Relaxed structures from a DFT study of these cases, among others:
- the reaction HCl(g) → HCl(surface, split or whole) on diamond(100)-(2×1), with one H on each dimer atom, after adsorbing 1.0 HCl per nm²
- the removal of one surface atom as CH2(g) on diamond(100)-(2×1), with one H on each dimer atom, after adsorbing 1.0 HCl per nm²
- the removal of one surface atom as CH(g) on diamond(100)-(2×1), with one H on each dimer atom
- the reaction HCl(g) → HCl(surface, split or whole) on diamond(100)-(2×1), with one H on each dimer atom, after adsorbing 2.0 HCl per nm²
- the removal of one surface atom as CH2(g) on diamond(100)-(2×1), with one H on each dimer atom, after adsorbing 2.0 HCl per nm²
- the removal of one surface atom as CCl2(g) on diamond(100)-(2×1), with one H on each dimer atom, after adsorbing 2.0 HCl per nm²
- the reaction HCl(g) → HCl(surface, split or whole) on diamond(100)-(2×1), with one H on each dimer atom, after adsorbing 3.0 HCl per nm²
- the removal of one surface atom as CH2(g) on diamond(100)-(2×1), with one H on each dimer atom, after adsorbing 3.0 HCl per nm²

They can include metastable forms and reference structures, such as a clean host or a free molecule. Learned potentials proposed many of the starting structures, and made any amorphous part.

The surface at one coverage (C128ClH33), relaxed in r2SCAN+rVV10 with the first 64 atoms held:
162
Lattice="10.0616 0 0 0 10.0616 0 0 0 28" pbc="T T F"
H 0 0.053 2.001
H 2.515 0.054 2
H 5.031 0.055 2
H 7.546 0.054 2
H 0 2.539 2.028
H 2.516 2.54 2.028
H 5.031 2.541 2.029
H 7.546 2.54 2.028
H 0 5.085 2
H 2.516 5.085 2
H 5.031 5.085 2.001
H 7.546 5.085 2
H 0 7.57 2.028
H 2.517 7.57 2.029
H 5.031 7.57 2.028
H 7.544 7.57 2.029
C 0 0.473 3.012
C 2.515 0.473 3.011
C 5.031 0.474 3.012
C 7.546 0.473 3.011
C 0 2.096 3.029
C 2.515 2.097 3.029
C 5.031 2.097 3.03
C 7.546 2.097 3.029
C 0 5.504 3.012
C 2.515 5.504 3.012
C 5.031 5.504 3.012
C 7.546 5.504 3.012
C 0 7.127 3.03
C 2.516 7.127 3.03
C 5.031 7.127 3.029
C 7.546 7.127 3.03
C 1.258 0.11 3.818
C 3.773 0.11 3.818
C 6.288 0.11 3.818
C 8.804 0.11 3.818
C 1.258 2.446 3.843
C 3.773 2.446 3.844
C 6.289 2.446 3.844
C 8.804 2.446 3.843
C 1.258 5.141 3.818
C 3.773 5.141 3.819
C 6.288 5.141 3.819
C 8.804 5.141 3.818
C 1.258 7.477 3.843
C 3.774 7.477 3.843
C 6.288 7.477 3.843
C 8.804 7.477 3.843
C 1.258 3.808 4.638
C 3.773 3.808 4.638
C 6.289 3.808 4.638
C 8.804 3.808 4.638
C 1.258 8.839 4.638
C 3.773 8.839 4.638
C 6.288 8.839 4.638
C 8.804 8.839 4.638
C 1.258 1.258 4.823
C 3.773 1.258 4.823
C 6.288 1.258 4.823
C 8.804 1.258 4.823
C 1.258 6.289 4.823
C 3.773 6.289 4.824
C 6.288 6.289 4.824
C 8.804 6.289 4.823
C 0.005 3.807 5.556
C 2.515 3.808 5.562
C 5.026 3.807 5.556
C 7.547 3.807 5.557
C 2.516 8.839 5.565
C 5.036 8.837 5.571
C 7.545 8.838 5.57
C 10.057 8.836 5.569
C 0.005 1.262 5.668
C 2.516 1.26 5.675
C 5.027 1.262 5.67
C 7.546 1.261 5.671
C 2.516 6.292 5.676
C 5.035 6.294 5.681
C 7.546 6.293 5.68
C 10.057 6.294 5.68
C 0.005 2.555 6.449
C 5.026 2.555 6.448
C 7.547 2.555 6.449
C 2.515 2.555 6.454
C 2.515 7.587 6.46
C 5.047 7.585 6.485
C 7.546 7.585 6.481
C 10.046 7.584 6.482
C 0.006 0.013 6.557
C 2.516 0.007 6.571
C 5.026 0.013 6.562
C 7.546 0.01 6.562
C 0.006 5.032 6.556
C 2.514 5.039 6.567
C 5.024 5.031 6.554
C 7.547 5.033 6.557
C 1.259 2.557 7.305
C 3.771 2.559 7.304
C 6.284 2.558 7.294
C 8.81 2.557 7.295
C 1.253 7.587 7.313
C 3.779 7.586 7.319
C 6.328 7.583 7.372
C 8.762 7.586 7.369
C 1.259 0.008 7.492
C 3.775 0.012 7.499
C 6.266 0.022 7.477
C 8.827 0.02 7.468
C 1.258 5.038 7.491
C 3.769 5.036 7.487
C 6.269 5.022 7.463
C 8.825 5.025 7.467
C 1.26 1.37 8.287
C 3.773 1.375 8.289
C 6.28 1.378 8.275
C 8.812 1.374 8.272
C 1.259 3.706 8.309
C 3.771 3.708 8.306
C 6.282 3.704 8.29
C 8.812 3.703 8.294
C 6.291 6.341 8.305
C 1.255 6.398 8.291
C 3.771 6.393 8.29
C 8.801 6.35 8.309
C 1.256 8.735 8.313
C 3.769 8.739 8.33
C 6.298 8.787 8.345
C 8.805 8.787 8.328
C 0 1.721 9.096
C 2.516 1.722 9.103
C 5.031 1.736 9.097
C 7.546 1.747 9.072
C 0 3.343 9.112
C 2.515 3.345 9.117
C 7.546 3.323 9.084
C 5.031 3.35 9.106
C 2.513 6.747 9.105
C 5.031 6.719 9.103
C 10.059 6.743 9.112
C -0.001 8.382 9.127
C 2.507 8.37 9.124
C 5.034 8.352 9.126
C 7.544 6.216 9.173
C 7.56 8.919 9.199
H 7.546 5.235 9.609
H 7.56 9.9 9.632
H 7.533 6.841 10.046
H 2.52 1.281 10.104
H 5.037 1.305 10.097
H 10.056 1.279 10.098
H 7.542 1.396 10.104
H 7.544 3.662 10.122
H 2.517 3.766 10.127
H 5.038 3.775 10.116
H 10.055 3.765 10.122
H 0.02 6.315 10.119
H 2.515 6.31 10.109
H 5.011 6.311 10.116
H 7.572 8.304 10.078
H 0.021 8.792 10.141
H 2.499 8.785 10.132
Cl 5.013 8.921 10.857

The surface at one coverage (C128Cl2H34), relaxed in r2SCAN+rVV10 with the first 64 atoms held:
164
Lattice="10.0616 0 0 0 10.0616 0 0 0 28" pbc="T T F"
H 0 0.053 2.001
H 2.515 0.054 2
H 5.031 0.055 2
H 7.546 0.054 2
H 0 2.539 2.028
H 2.516 2.54 2.028
H 5.031 2.541 2.029
H 7.546 2.54 2.028
H 0 5.085 2
H 2.516 5.085 2
H 5.031 5.085 2.001
H 7.546 5.085 2
H 0 7.57 2.028
H 2.517 7.57 2.029
H 5.031 7.57 2.028
H 7.544 7.57 2.029
C 0 0.473 3.012
C 2.515 0.473 3.011
C 5.031 0.474 3.012
C 7.546 0.473 3.011
C 0 2.096 3.029
C 2.515 2.097 3.029
C 5.031 2.097 3.03
C 7.546 2.097 3.029
C 0 5.504 3.012
C 2.515 5.504 3.012
C 5.031 5.504 3.012
C 7.546 5.504 3.012
C 0 7.127 3.03
C 2.516 7.127 3.03
C 5.031 7.127 3.029
C 7.546 7.127 3.03
C 1.258 0.11 3.818
C 3.773 0.11 3.818
C 6.288 0.11 3.818
C 8.804 0.11 3.818
C 1.258 2.446 3.843
C 3.773 2.446 3.844
C 6.289 2.446 3.844
C 8.804 2.446 3.843
C 1.258 5.141 3.818
C 3.773 5.141 3.819
C 6.288 5.141 3.819
C 8.804 5.141 3.818
C 1.258 7.477 3.843
C 3.774 7.477 3.843
C 6.288 7.477 3.843
C 8.804 7.477 3.843
C 1.258 3.808 4.638
C 3.773 3.808 4.638
C 6.289 3.808 4.638
C 8.804 3.808 4.638
C 1.258 8.839 4.638
C 3.773 8.839 4.638
C 6.288 8.839 4.638
C 8.804 8.839 4.638
C 1.258 1.258 4.823
C 3.773 1.258 4.823
C 6.288 1.258 4.823
C 8.804 1.258 4.823
C 1.258 6.289 4.823
C 3.773 6.289 4.824
C 6.288 6.289 4.824
C 8.804 6.289 4.823
C -0.001 3.807 5.563
C 2.52 3.805 5.569
C 5.032 3.806 5.569
C 7.541 3.805 5.57
C 0.001 8.84 5.563
C 2.511 8.839 5.557
C 5.03 8.839 5.559
C 7.551 8.838 5.556
C 0.001 1.262 5.676
C 2.52 1.264 5.682
C 5.03 1.262 5.68
C 7.542 1.264 5.681
C 0.001 6.291 5.675
C 2.511 6.292 5.668
C 5.03 6.292 5.671
C 7.55 6.291 5.668
C 2.511 7.587 6.449
C 5.031 7.587 6.45
C 7.551 7.585 6.446
C 0 2.555 6.459
C 2.531 2.555 6.484
C 5.031 2.554 6.48
C 7.531 2.554 6.485
C 0 7.588 6.455
C 0.001 0.009 6.572
C 2.509 0.002 6.56
C 5.031 0.003 6.561
C 7.553 0.001 6.556
C 2.51 5.042 6.555
C 5.032 5.04 6.559
C 7.552 5.042 6.557
C 10.06 5.037 6.566
C 1.26 2.559 7.314
C 8.8 2.557 7.316
C 1.259 7.585 7.307
C 3.765 7.586 7.296
C 6.296 7.587 7.293
C 8.803 7.587 7.302
C 3.817 2.557 7.37
C 6.246 2.555 7.371
C 1.259 0.012 7.499
C 3.749 -0.001 7.474
C 8.805 0.008 7.493
C 1.254 5.037 7.487
C 3.754 5.048 7.464
C 6.31 5.049 7.469
C 8.804 5.038 7.491
C 6.311 10.056 7.468
C 3.775 1.326 8.315
C 6.287 1.319 8.311
C 1.26 1.377 8.297
C 8.804 1.37 8.295
C 1.257 3.709 8.314
C 8.803 3.706 8.317
C 3.776 3.759 8.331
C 6.286 3.755 8.335
C 1.253 6.393 8.28
C 3.769 6.398 8.266
C 6.297 6.402 8.27
C 8.804 6.399 8.282
C 1.25 8.739 8.322
C 3.77 8.736 8.305
C 6.298 8.731 8.29
C 8.803 8.734 8.306
C 0.001 1.723 9.109
C 2.517 1.732 9.116
C 7.546 1.713 9.114
C 0 3.347 9.124
C 2.516 3.361 9.124
C 7.545 3.351 9.131
C 2.515 6.726 9.083
C 10.059 6.745 9.099
C 5.032 6.775 9.069
C 7.546 6.75 9.094
C 2.515 8.339 9.099
C 5.039 8.349 9.085
C 7.546 8.371 9.11
C 10.053 8.366 9.119
C 5.033 1.186 9.177
C 5.03 3.889 9.198
H 5.031 0.204 9.61
H 5.032 4.87 9.633
H 0.004 1.284 10.111
H 2.494 1.32 10.122
H 7.568 1.284 10.121
H 5.036 1.803 10.055
H 5.024 3.269 10.074
H 0.003 3.768 10.133
H 2.493 3.772 10.138
H 7.567 3.759 10.146
H 2.525 6.292 10.084
H 7.542 6.308 10.095
H 10.059 6.304 10.098
H 5.028 6.426 10.102
H 5.048 8.688 10.118
H 7.539 8.794 10.12
H 10.042 8.784 10.126
Cl 2.533 8.933 10.838
H 1.727 7.198 12.062
Cl 1.315 6.154 12.715

The surface at one coverage (C128Cl2H34), relaxed in r2SCAN+rVV10 with the first 64 atoms held:
164
Lattice="10.0616 0 0 0 10.0616 0 0 0 28" pbc="T T F"
H 0 0.053 2.001
H 2.515 0.054 2
H 5.031 0.055 2
H 7.546 0.054 2
H 0 2.539 2.028
H 2.516 2.54 2.028
H 5.031 2.541 2.029
H 7.546 2.54 2.028
H 0 5.085 2
H 2.516 5.085 2
H 5.031 5.085 2.001
H 7.546 5.085 2
H 0 7.57 2.028
H 2.517 7.57 2.029
H 5.031 7.57 2.028
H 7.544 7.57 2.029
C 0 0.473 3.012
C 2.515 0.473 3.011
C 5.031 0.474 3.012
C 7.546 0.473 3.011
C 0 2.096 3.029
C 2.515 2.097 3.029
C 5.031 2.097 3.03
C 7.546 2.097 3.029
C 0 5.504 3.012
C 2.515 5.504 3.012
C 5.031 5.504 3.012
C 7.546 5.504 3.012
C 0 7.127 3.03
C 2.516 7.127 3.03
C 5.031 7.127 3.029
C 7.546 7.127 3.03
C 1.258 0.11 3.818
C 3.773 0.11 3.818
C 6.288 0.11 3.818
C 8.804 0.11 3.818
C 1.258 2.446 3.843
C 3.773 2.446 3.844
C 6.289 2.446 3.844
C 8.804 2.446 3.843
C 1.258 5.141 3.818
C 3.773 5.141 3.819
C 6.288 5.141 3.819
C 8.804 5.141 3.818
C 1.258 7.477 3.843
C 3.774 7.477 3.843
C 6.288 7.477 3.843
C 8.804 7.477 3.843
C 1.258 3.808 4.638
C 3.773 3.808 4.638
C 6.289 3.808 4.638
C 8.804 3.808 4.638
C 1.258 8.839 4.638
C 3.773 8.839 4.638
C 6.288 8.839 4.638
C 8.804 8.839 4.638
C 1.258 1.258 4.823
C 3.773 1.258 4.823
C 6.288 1.258 4.823
C 8.804 1.258 4.823
C 1.258 6.289 4.823
C 3.773 6.289 4.824
C 6.288 6.289 4.824
C 8.804 6.289 4.823
C 2.515 3.807 5.557
C 5.036 3.807 5.556
C 7.547 3.808 5.562
C 10.057 3.807 5.556
C 0.005 8.836 5.57
C 2.516 8.838 5.57
C 5.026 8.837 5.571
C 7.545 8.839 5.565
C 2.516 1.261 5.671
C 5.035 1.262 5.67
C 7.546 1.26 5.675
C 10.057 1.262 5.668
C 0.004 6.294 5.68
C 2.516 6.293 5.68
C 5.027 6.293 5.681
C 7.546 6.292 5.676
C 2.515 2.555 6.449
C 5.035 2.555 6.449
C 10.057 2.555 6.449
C 7.547 2.556 6.455
C 0.016 7.584 6.482
C 2.515 7.586 6.481
C 5.015 7.585 6.484
C 7.547 7.588 6.46
C 2.515 0.01 6.563
C 5.036 0.013 6.562
C 7.545 0.007 6.572
C 10.055 0.013 6.557
C 2.514 5.033 6.556
C 5.037 5.031 6.554
C 7.548 5.039 6.567
C 10.056 5.032 6.556
C 1.252 2.557 7.295
C 3.778 2.558 7.294
C 6.291 2.559 7.304
C 8.803 2.558 7.305
C 6.283 7.586 7.317
C 8.809 7.587 7.314
C 1.299 7.586 7.369
C 3.733 7.582 7.372
C 1.235 0.02 7.469
C 3.796 0.023 7.477
C 6.287 0.013 7.499
C 8.802 0.009 7.493
C 1.236 5.025 7.467
C 3.793 5.022 7.462
C 6.293 5.036 7.486
C 8.804 5.037 7.491
C 1.25 1.375 8.273
C 3.781 1.379 8.276
C 6.289 1.377 8.29
C 8.802 1.371 8.288
C 1.25 3.703 8.294
C 3.78 3.704 8.29
C 6.291 3.709 8.307
C 8.803 3.706 8.31
C 3.77 6.341 8.303
C 1.261 6.35 8.309
C 6.292 6.394 8.287
C 8.807 6.398 8.293
C 6.293 8.74 8.33
C 8.806 8.735 8.314
C 1.256 8.787 8.329
C 3.763 8.787 8.346
C 0 1.722 9.097
C 2.516 1.749 9.073
C 5.031 1.738 9.098
C 7.546 1.724 9.103
C 0 3.344 9.113
C 2.516 3.325 9.086
C 7.546 3.346 9.118
C 5.03 3.352 9.107
C 0.003 6.743 9.113
C 5.032 6.716 9.099
C 7.548 6.746 9.106
C 5.027 8.347 9.119
C 0.001 8.381 9.128
C 7.555 8.369 9.124
C 2.517 6.215 9.172
C 2.501 8.919 9.201
H 2.516 5.238 9.614
H 2.501 9.9 9.633
H 2.524 6.837 10.046
H 0.007 1.28 10.099
H 5.024 1.311 10.1
H 7.543 1.283 10.105
H 2.519 1.397 10.105
H 2.519 3.666 10.122
H 0.008 3.766 10.123
H 5.021 3.777 10.116
H 7.545 3.767 10.128
H 5.057 6.294 10.105
H 7.541 6.308 10.109
H 10.043 6.315 10.12
H 2.487 8.302 10.079
H 7.566 8.784 10.132
H 10.041 8.791 10.142
Cl 5.051 8.928 10.864
H 4.325 7.143 12.069
Cl 3.94 6.074 12.695

The surface at one coverage (C128Cl3H35), relaxed in r2SCAN+rVV10 with the first 64 atoms held:
166
Lattice="10.0616 0 0 0 10.0616 0 0 0 28" pbc="T T F"
H 0 0.053 2.001
H 2.515 0.054 2
H 5.031 0.055 2
H 7.546 0.054 2
H 0 2.539 2.028
H 2.516 2.54 2.028
H 5.031 2.541 2.029
H 7.546 2.54 2.028
H 0 5.085 2
H 2.516 5.085 2
H 5.031 5.085 2.001
H 7.546 5.085 2
H 0 7.57 2.028
H 2.517 7.57 2.029
H 5.031 7.57 2.028
H 7.544 7.57 2.029
C 0 0.473 3.012
C 2.515 0.473 3.011
C 5.031 0.474 3.012
C 7.546 0.473 3.011
C 0 2.096 3.029
C 2.515 2.097 3.029
C 5.031 2.097 3.03
C 7.546 2.097 3.029
C 0 5.504 3.012
C 2.515 5.504 3.012
C 5.031 5.504 3.012
C 7.546 5.504 3.012
C 0 7.127 3.03
C 2.516 7.127 3.03
C 5.031 7.127 3.029
C 7.546 7.127 3.03
C 1.258 0.11 3.818
C 3.773 0.11 3.818
C 6.288 0.11 3.818
C 8.804 0.11 3.818
C 1.258 2.446 3.843
C 3.773 2.446 3.844
C 6.289 2.446 3.844
C 8.804 2.446 3.843
C 1.258 5.141 3.818
C 3.773 5.141 3.819
C 6.288 5.141 3.819
C 8.804 5.141 3.818
C 1.258 7.477 3.843
C 3.774 7.477 3.843
C 6.288 7.477 3.843
C 8.804 7.477 3.843
C 1.258 3.808 4.638
C 3.773 3.808 4.638
C 6.289 3.808 4.638
C 8.804 3.808 4.638
C 1.258 8.839 4.638
C 3.773 8.839 4.638
C 6.288 8.839 4.638
C 8.804 8.839 4.638
C 1.258 1.258 4.823
C 3.773 1.258 4.823
C 6.288 1.258 4.823
C 8.804 1.258 4.823
C 1.258 6.289 4.823
C 3.773 6.289 4.824
C 6.288 6.289 4.824
C 8.804 6.289 4.823
C 7.546 3.786 5.523
C 0 3.81 5.563
C 2.506 3.813 5.563
C 5.03 3.811 5.557
C 2.519 8.838 5.575
C 5.044 8.834 5.582
C 7.546 8.843 5.562
C 10.053 8.831 5.583
C 0.003 1.259 5.67
C 2.516 1.265 5.671
C 5.028 1.262 5.668
C 7.548 1.257 5.668
C 2.516 6.3 5.684
C 5.039 6.297 5.688
C 7.543 6.292 5.664
C 10.055 6.294 5.688
C 7.547 2.544 6.441
C 0.002 2.552 6.448
C 5.028 2.558 6.445
C 2.512 2.559 6.453
C 7.542 4.972 6.472
C 2.526 7.589 6.49
C 5.064 7.573 6.516
C 7.543 7.614 6.467
C 10.041 7.566 6.511
C 0.006 0.012 6.566
C 2.518 0.019 6.566
C 5.032 0.017 6.562
C 7.552 0.015 6.561
C 2.499 5.048 6.568
C 5.034 5.044 6.56
C 10.046 5.049 6.574
C 8.807 2.547 7.294
C 1.254 2.565 7.303
C 3.773 2.567 7.298
C 6.285 2.557 7.289
C 6.333 5.005 7.421
C 8.745 4.995 7.416
C 1.246 7.593 7.35
C 3.825 7.589 7.365
C 6.341 7.585 7.414
C 8.742 7.566 7.386
C 1.268 0.019 7.491
C 3.769 0.023 7.484
C 6.289 0.03 7.47
C 8.823 0.007 7.483
C 3.755 5.042 7.47
C 1.23 5.059 7.522
C 6.742 6.28 8.191
C 8.351 6.27 8.208
C 1.266 1.376 8.295
C 3.773 1.391 8.286
C 6.287 1.39 8.278
C 8.802 1.366 8.293
C 1.252 3.718 8.302
C 3.76 3.729 8.292
C 6.302 3.719 8.268
C 8.793 3.701 8.268
C 3.76 6.366 8.277
C 1.271 8.77 8.317
C 3.791 8.773 8.342
C 8.811 8.761 8.345
C 1.255 6.435 8.367
C 6.308 8.822 8.361
H 4.625 6.343 8.927
C 2.522 1.74 9.101
C -0.001 1.756 9.09
C 5.033 1.774 9.094
C 7.538 1.757 9.091
C 2.509 3.357 9.11
C 5.034 3.383 9.064
C 7.548 3.355 9.081
C 10.055 3.359 9.085
C 2.553 6.754 9.104
C 2.531 8.397 9.127
H 6.397 6.247 9.217
C 0.035 8.477 9.16
C 5.043 8.841 9.246
C 7.563 8.825 9.218
C 0.219 6.944 9.473
C 8.97 6.239 9.585
H 4.998 9.835 9.664
H 9.109 5.225 9.928
H 7.514 7.997 9.907
H 7.601 9.695 9.862
H 2.53 1.309 10.103
H 5.04 1.436 10.131
H 7.522 1.383 10.111
H -0.001 3.731 10.107
H 2.509 3.778 10.116
H 7.547 3.781 10.083
H 2.573 6.315 10.104
H 2.498 8.814 10.138
H 0.028 9.031 10.095
H 8.37 6.7 10.368
H 0.725 6.87 10.438
H 5.726 7.144 10.542
C 5.058 7.996 10.533
Cl 5.046 4.119 10.728
Cl 10.058 1.224 10.831
H 4.071 7.651 10.817
Cl 5.601 8.996 11.949

The surface at one coverage (C128Cl3H35), relaxed in r2SCAN+rVV10 with the first 64 atoms held:
166
Lattice="10.0616 0 0 0 10.0616 0 0 0 28" pbc="T T F"
H 0 0.053 2.001
H 2.515 0.054 2
H 5.031 0.055 2
H 7.546 0.054 2
H 0 2.539 2.028
H 2.516 2.54 2.028
H 5.031 2.541 2.029
H 7.546 2.54 2.028
H 0 5.085 2
H 2.516 5.085 2
H 5.031 5.085 2.001
H 7.546 5.085 2
H 0 7.57 2.028
H 2.517 7.57 2.029
H 5.031 7.57 2.028
H 7.544 7.57 2.029
C 0 0.473 3.012
C 2.515 0.473 3.011
C 5.031 0.474 3.012
C 7.546 0.473 3.011
C 0 2.096 3.029
C 2.515 2.097 3.029
C 5.031 2.097 3.03
C 7.546 2.097 3.029
C 0 5.504 3.012
C 2.515 5.504 3.012
C 5.031 5.504 3.012
C 7.546 5.504 3.012
C 0 7.127 3.03
C 2.516 7.127 3.03
C 5.031 7.127 3.029
C 7.546 7.127 3.03
C 1.258 0.11 3.818
C 3.773 0.11 3.818
C 6.288 0.11 3.818
C 8.804 0.11 3.818
C 1.258 2.446 3.843
C 3.773 2.446 3.844
C 6.289 2.446 3.844
C 8.804 2.446 3.843
C 1.258 5.141 3.818
C 3.773 5.141 3.819
C 6.288 5.141 3.819
C 8.804 5.141 3.818
C 1.258 7.477 3.843
C 3.774 7.477 3.843
C 6.288 7.477 3.843
C 8.804 7.477 3.843
C 1.258 3.808 4.638
C 3.773 3.808 4.638
C 6.289 3.808 4.638
C 8.804 3.808 4.638
C 1.258 8.839 4.638
C 3.773 8.839 4.638
C 6.288 8.839 4.638
C 8.804 8.839 4.638
C 1.258 1.258 4.823
C 3.773 1.258 4.823
C 6.288 1.258 4.823
C 8.804 1.258 4.823
C 1.258 6.289 4.823
C 3.773 6.289 4.824
C 6.288 6.289 4.824
C 8.804 6.289 4.823
C 2.514 3.808 5.565
C 5.035 3.806 5.57
C 7.547 3.807 5.57
C 10.057 3.806 5.571
C 0.005 8.838 5.555
C 2.516 8.839 5.562
C 5.026 8.838 5.557
C 7.545 8.838 5.557
C 2.515 1.262 5.676
C 5.035 1.263 5.68
C 7.547 1.262 5.68
C 10.058 1.263 5.68
C 0.004 6.293 5.669
C 2.515 6.291 5.675
C 5.026 6.293 5.669
C 7.547 6.292 5.671
C 0.005 7.586 6.448
C 5.026 7.586 6.449
C 7.546 7.586 6.449
C 2.516 2.557 6.461
C 5.047 2.553 6.482
C 7.546 2.555 6.481
C 10.046 2.554 6.484
C 2.516 7.586 6.454
C 0.006 0 6.554
C 2.517 0.008 6.567
C 5.025 0.001 6.556
C 7.545 0.003 6.557
C 0.005 5.044 6.562
C 2.515 5.038 6.572
C 5.024 5.044 6.557
C 7.546 5.041 6.562
C 1.251 2.554 7.319
C 3.778 2.556 7.314
C 1.26 7.59 7.304
C 3.772 7.588 7.305
C 6.282 7.588 7.295
C 8.809 7.589 7.294
C 6.33 2.555 7.369
C 8.764 2.551 7.372
C 1.262 0.005 7.487
C 3.773 0.007 7.491
C 1.256 5.044 7.499
C 3.772 5.04 7.493
C 6.266 5.052 7.468
C 8.826 5.054 7.476
C 6.267 10.056 7.467
C 8.823 10.053 7.463
C 6.292 1.319 8.31
C 8.8 1.31 8.306
C 1.26 1.362 8.291
C 3.776 1.368 8.292
C 1.262 3.71 8.33
C 3.775 3.704 8.314
C 6.287 3.757 8.326
C 8.794 3.758 8.344
C 1.258 6.408 8.29
C 3.772 6.402 8.288
C 6.281 6.405 8.273
C 8.812 6.41 8.275
C 1.26 8.739 8.306
C 3.773 8.737 8.31
C 6.281 8.733 8.294
C 8.81 8.735 8.29
C -0.001 1.687 9.105
C 2.518 1.715 9.106
C 5.034 1.713 9.113
C 2.524 3.338 9.125
C 10.056 3.317 9.116
C 5.032 3.351 9.128
C 0 6.77 9.097
C 2.515 6.755 9.103
C 5.031 6.753 9.097
C 7.546 6.779 9.072
C 0 8.383 9.106
C 2.515 8.377 9.117
C 5.032 8.375 9.113
C 7.546 8.354 9.086
C 7.548 1.179 9.174
C 7.532 3.885 9.196
H 7.547 0.197 9.606
H 7.53 4.859 9.646
H 0.019 1.276 10.117
H 2.516 1.278 10.109
H 5.013 1.286 10.121
H 7.554 1.791 10.057
H 7.51 3.248 10.055
H 2.538 3.754 10.133
H 5.014 3.76 10.143
H 2.512 6.314 10.105
H 5.038 6.311 10.099
H 10.055 6.344 10.099
H 7.55 6.427 10.105
H 7.55 8.694 10.121
H 2.513 8.797 10.127
H 5.04 8.796 10.123
H 10.053 8.808 10.113
Cl 0.04 3.906 10.864
H 8.381 3.381 12.06
Cl 8.77 9.818 12.563
H 8.204 0.911 12.724
Cl 7.375 3.049 12.831

The surface at one coverage (C128Cl3H35), relaxed in r2SCAN+rVV10 with the first 64 atoms held:
166
Lattice="10.0616 0 0 0 10.0616 0 0 0 28" pbc="T T F"
H 0 0.053 2.001
H 2.515 0.054 2
H 5.031 0.055 2
H 7.546 0.054 2
H 0 2.539 2.028
H 2.516 2.54 2.028
H 5.031 2.541 2.029
H 7.546 2.54 2.028
H 0 5.085 2
H 2.516 5.085 2
H 5.031 5.085 2.001
H 7.546 5.085 2
H 0 7.57 2.028
H 2.517 7.57 2.029
H 5.031 7.57 2.028
H 7.544 7.57 2.029
C 0 0.473 3.012
C 2.515 0.473 3.011
C 5.031 0.474 3.012
C 7.546 0.473 3.011
C 0 2.096 3.029
C 2.515 2.097 3.029
C 5.031 2.097 3.03
C 7.546 2.097 3.029
C 0 5.504 3.012
C 2.515 5.504 3.012
C 5.031 5.504 3.012
C 7.546 5.504 3.012
C 0 7.127 3.03
C 2.516 7.127 3.03
C 5.031 7.127 3.029
C 7.546 7.127 3.03
C 1.258 0.11 3.818
C 3.773 0.11 3.818
C 6.288 0.11 3.818
C 8.804 0.11 3.818
C 1.258 2.446 3.843
C 3.773 2.446 3.844
C 6.289 2.446 3.844
C 8.804 2.446 3.843
C 1.258 5.141 3.818
C 3.773 5.141 3.819
C 6.288 5.141 3.819
C 8.804 5.141 3.818
C 1.258 7.477 3.843
C 3.774 7.477 3.843
C 6.288 7.477 3.843
C 8.804 7.477 3.843
C 1.258 3.808 4.638
C 3.773 3.808 4.638
C 6.289 3.808 4.638
C 8.804 3.808 4.638
C 1.258 8.839 4.638
C 3.773 8.839 4.638
C 6.288 8.839 4.638
C 8.804 8.839 4.638
C 1.258 1.258 4.823
C 3.773 1.258 4.823
C 6.288 1.258 4.823
C 8.804 1.258 4.823
C 1.258 6.289 4.823
C 3.773 6.289 4.824
C 6.288 6.289 4.824
C 8.804 6.289 4.823
C 0.005 3.807 5.555
C 2.516 3.808 5.562
C 5.026 3.807 5.557
C 7.546 3.807 5.557
C 2.515 8.839 5.565
C 5.036 8.837 5.569
C 7.547 8.838 5.57
C 10.057 8.837 5.571
C 0.004 1.262 5.669
C 2.515 1.26 5.675
C 5.026 1.262 5.668
C 7.547 1.261 5.671
C 2.515 6.292 5.676
C 5.035 6.293 5.68
C 7.547 6.293 5.68
C 10.058 6.294 5.68
C 0.005 2.555 6.449
C 5.026 2.555 6.449
C 7.546 2.555 6.449
C 2.516 2.556 6.454
C 2.516 7.588 6.46
C 5.047 7.584 6.482
C 7.546 7.585 6.482
C 10.046 7.585 6.484
C 0.005 0.013 6.562
C 2.515 0.007 6.571
C 5.024 0.013 6.557
C 7.546 0.01 6.562
C 0.006 5.031 6.554
C 2.517 5.039 6.566
C 5.025 5.032 6.556
C 7.545 5.033 6.557
C 1.26 2.559 7.304
C 3.772 2.557 7.305
C 6.283 2.557 7.295
C 8.809 2.558 7.294
C 1.251 7.585 7.318
C 3.779 7.587 7.313
C 6.33 7.586 7.369
C 8.764 7.582 7.372
C 1.257 0.013 7.498
C 3.771 0.009 7.493
C 6.266 0.02 7.468
C 8.826 0.023 7.476
C 1.262 5.035 7.486
C 3.773 5.037 7.49
C 6.267 5.025 7.468
C 8.824 5.022 7.462
C 1.259 1.377 8.289
C 3.771 1.371 8.287
C 6.28 1.374 8.272
C 8.812 1.379 8.275
C 1.261 3.708 8.306
C 3.772 3.706 8.31
C 6.28 3.702 8.294
C 8.811 3.704 8.291
C 8.801 6.341 8.305
C 1.262 6.393 8.288
C 3.776 6.399 8.29
C 6.291 6.35 8.31
C 1.263 8.74 8.329
C 3.775 8.735 8.313
C 6.286 8.787 8.329
C 8.793 8.788 8.345
C 0 1.737 9.097
C 2.515 1.723 9.104
C 5.031 1.721 9.097
C 7.546 1.748 9.072
C 2.516 3.345 9.118
C 5.031 3.343 9.113
C 7.546 3.323 9.085
C 0 3.351 9.106
C 0 6.718 9.103
C 2.519 6.745 9.103
C 5.033 6.744 9.113
C 10.059 8.349 9.116
C 2.524 8.368 9.124
C 5.031 8.382 9.128
C 7.548 6.215 9.173
C 7.531 8.919 9.2
H 7.545 5.234 9.608
H 7.529 9.9 9.633
H 7.557 6.837 10.048
H 2.514 1.282 10.105
H 5.035 1.276 10.097
H 10.057 1.312 10.099
H 7.548 1.396 10.105
H 7.548 3.662 10.122
H 2.514 3.766 10.128
H 5.037 3.765 10.123
H 10.055 3.774 10.116
H 0.02 6.305 10.115
H 2.522 6.302 10.102
H 5.007 6.316 10.12
H 7.517 8.303 10.078
H 2.541 8.791 10.129
H 5.007 8.793 10.141
Cl 0.004 8.938 10.86
H 1.264 7.662 12.036
Cl 3.84 0.071 12.605
Cl 2.066 7.01 12.843
H 3.298 8.971 12.789
